Pd4CaSrP4 (Cmmm) by WC (remark: doubtful: it includes the strain energy of another functional's geometry) → formation energy referenced to the I4/mmm phases of SrPd2P2 and CaPd2P2 2.923 meV/atom